DFT results

When orthorhombic TaNb2RuN4 (space group Pmm2) is calculated with GGA-PBEsol, the energy of formation is -0.9 eV per atom.